compound & symmetry & system & theory & remark & result \\
\hline
reaction Ti(N(CH3)2)Cl* → TiCl* + N(CH3)2* on Al-terminated γ-TiAl(110) & - & - & r2SCAN+rVV10//rev-vdW-DF2 & the same calculation in rev-vdW-DF2 missed its lab check; the energy of spin polarization is rev-vdW-DF2's; the slab's lower magnetic state isn't used & forward barrier E$_a$,fwd, referenced to the adsorbed reactant 1.22 eV \\
stack of pseudomorphic Ge on Si(001) & - & interface ID: 1 & DFT-r2SCAN & the same calculation in HSE06 missed its lab check & valence band offset (VBM of Ge less that of Si) 0.90 eV \\
self-trapped holes (a peroxide at charge +2) in amorphous In-Zn oxide (In:Zn = 1:5) & - & Fermi level at the conduction band minimum, against the perfect film & HSE06 (relaxed in HSE06) & a learned potential made the glass; not checked against measurements, and a related check on crystals missed & standard deviation over sites at the top of the valence band of the formation energy (charge +2) 0.38 eV; standard deviation over sites at the top of the valence band of the formation energy (charge +1) 0.20 eV \\
second transition state in the aqueous cleavage of the Si-N bond of Si(NHSiH3)2(NH2)-NHSiH3 (a cluster model of silicon nitride) by acid hydrolysis with H3O⁺ & - & 3 further explicit waters, etchant at 1 mol/L, associative path; at this point: H transfer & ωB97M-V/SMD//B3LYP-D4 & - & WBI(Si–N_leaving) 0.72; IAO charge on the central Si atom 1.71 e; IAO atomic charge on the departing N atom -1.16 e \\
bare (110) face of tungsten & - & reaction Hf(NMe2)4 → Hf(NMe2)3* + NMe2* (Hf(NMe2)4 = tetrakis(dimethylamido)hafnium) at a full inhibitor layer of 1-hexyne (bound by BuCCH → C6H9* + ½ H2; 5.4 per nm²), 10 Pa gas pressure, 1.48 nm² cell & transition-state theory on rev-vdW-DF2//r2SCAN+rVV10 & not checked against measurements; from a constrained structure, not a true saddle; the final products' energy is unknown; with estimated vibrations & common logarithm of the net per-site reaction rate in s⁻¹ at 150 °C, competition from other reactions ignored -76.6; common logarithm of the net per-site reaction rate in s⁻¹ at 250 °C, competition from other reactions ignored -63.3; common logarithm of the net per-site reaction rate in s⁻¹ at 350 °C, competition from other reactions ignored -54.2 \\
Ir & Fm-3m & free-standing 1.09 nm thick (110) film, 8 atomic layers, with 9.5 O atoms/nm² adsorbed in an ordered layer on the top face & RPBE on rescaled r2SCAN geometries & this method missed its lab check on elements' work functions & (Φ$_{top}$ + Φ$_{bottom}$)/2 5.82 eV \\
wurtzite AlN containing 41.7 at.% scandium relative to total cations & - & single-domain (0001) epitaxial film, 0% biaxial strain, alloy modeled by one Al$_{28}$Sc$_{20}$N$_{48}$ SQS & DFT-r2SCAN & not checked against measurements & elastic stiffness constant C$_{11}$ 297 GPa; elastic stiffness constant C$_{12}$ 148 GPa; elastic stiffness constant C$_{13}$ 136 GPa; elastic stiffness constant C$_{33}$ 176 GPa; elastic stiffness constant C$_{44}$ 101 GPa \\
monoclinic (P21/c) Hf0.5Zr0.5O2 with Al on 6.25% of the cation sites and Ta on 6.25% of the cation sites & - & clamped to the polar phase's (001) plane at +2% biaxial strain, in its own lowest orientation, one quasi-random Hf14Zr14Al2Ta2O64 cell & DFT (LDA) & not checked against measurements & ε$_r$^S (static, mean) 18.8; clamped static ε$_⊥$ with the long axis and the twofold axis in-plane 21.2; average high-frequency dielectric constant ε$_∞$ 5.10; lowest principal low-frequency permittivity at constant strain, electronic plus ionic 15.9; intermediate principal static dielectric constant at constant strain 19.2; largest principal static ε$_r$ at constant strain 21.3 \\
monoclinic HfO2 & P21/c & Tc on Hf's site, net spin 1 μB at charge -4 and 0 μB at charge -5 & DD-r2SCAN & one charge is never the lowest (negative U); the host also self-traps holes; such values missed their lab check & emission bandwidth at 0 K for hole capture by a center of charge -5 0.48 eV \\
Mo((CH3)3CN)2 adsorbed on Mo(321) & - & - & RPBE//rev-vdW-DF2 & the same calculation in rev-vdW-DF2 missed its lab check & energy of formation from Mo(s), CH$_4$(g), NH$_3$(g) and H$_2$(g) 5.86 eV \\
InP (F-43m) at a substitutional S doping level of 3.1×10²⁰ cm⁻³ (P-site dopant fraction x = 1.56%) & - & non-SOC calculation, ordered array of charge-neutral dopants, undoped r2SCAN+rVV10 cell parameters & TASK on r2SCAN geometries & not checked against measurements & ε$_F$ − ε$_c$ for rigid undoped-host bands at matched electron concentration 0.641 eV; density of states at the Fermi energy for a rigid-band model of the pristine host with equal electron density 2.7e+21 per eV per cm³ \\
the gas-phase reaction V(NEtMe)4 + HF → VF(NEtMe)3 + HNEtMe & - & - & PBE0-D3(BJ) & not checked against measurements & heat of reaction at 298 K (ΔH, negative if exothermic) -76.1 kJ mol⁻¹; reaction entropy ΔS$_r$ (298 K, 1 bar) 51 J/(mol K) \\